First-principles data

* Ca2V2O7 in P-1: r2SCAN average volume of calcium atoms by Bader partitioning 12.0 Å³, average volume of vanadium atoms by Bader partitioning 7.2 Å³, average volume of oxygen atoms by Bader partitioning 15.2 Å³
* RbMo3Se3 in No. 176: r2SCAN average volume of rubidium atoms by Bader partitioning 28.3 Å³, average volume of molybdenum atoms by Bader partitioning 14.7 Å³, average volume of selenium atoms by Bader partitioning 33.5 Å³
* BiCu3Se3 in R-3: r2SCAN average volume of bismuth atoms by Bader partitioning 23.4 Å³, average volume of copper atoms by Bader partitioning 13.8 Å³, average volume of selenium atoms by Bader partitioning 27.4 Å³
* WCrFeAl in F-43m: r2SCAN average volume of tungsten atoms by Bader partitioning 17.9 Å³, average volume of chromium atoms by Bader partitioning 12.6 Å³, average volume of iron atoms by Bader partitioning 14.5 Å³, average volume of aluminum atoms by Bader partitioning 7.1 Å³
* ZnF3 in No. 221: r2SCAN average volume of zinc atoms by Bader partitioning 7.0 Å³, average volume of fluorine atoms by Bader partitioning 14.5 Å³
* Ti2Ni2Sn in No. 127: r2SCAN average volume of titanium atoms by Bader partitioning 10.2 Å³, average volume of nickel atoms by Bader partitioning 15.9 Å³, average volume of tin atoms by Bader partitioning 21.5 Å³
* Pd8AsP2 in No. 12: r2SCAN average volume of palladium atoms by Bader partitioning 15.3 Å³, average volume of arsenic atoms by Bader partitioning 15.0 Å³, average volume of phosphorus atoms by Bader partitioning 12.4 Å³
* C16H11FO4 in No. 2: r2SCAN+rVV10 average volume of carbon atoms by Bader partitioning 9.8 Å³, average volume of hydrogen atoms by Bader partitioning 5.8 Å³, average volume of oxygen atoms by Bader partitioning 15.3 Å³, average volume of fluorine atoms by Bader partitioning 15.8 Å³
* SrCa2WO6 in No. 148: r2SCAN average volume of strontium atoms by Bader partitioning 16.7 Å³, average volume of calcium atoms by Bader partitioning 12.6 Å³, average volume of tungsten atoms by Bader partitioning 8.6 Å³, average volume of oxygen atoms by Bader partitioning 15.2 Å³
* C2H12N2O16S3U2 in No. 1: r2SCAN+rVV10 average volume of nitrogen atoms by Bader partitioning 13.1 Å³, average volume of hydrogen atoms by Bader partitioning 4.4 Å³, average volume of uranium atoms by Bader partitioning 14.6 Å³, average volume of carbon atoms by Bader partitioning 10.0 Å³, average volume of sulfur atoms by Bader partitioning 3.5 Å³, average volume of oxygen atoms by Bader partitioning 15.8 Å³
* Y6Ag5Al in Cmmm: r2SCAN average volume of yttrium atoms by Bader partitioning 17.3 Å³, average volume of silver atoms by Bader partitioning 30.4 Å³, average volume of aluminum atoms by Bader partitioning 30.6 Å³
* Zr3Ti2Al3 in No. 193: r2SCAN average volume of zirconium atoms by Bader partitioning 18.9 Å³, average volume of titanium atoms by Bader partitioning 13.4 Å³, average volume of aluminum atoms by Bader partitioning 23.4 Å³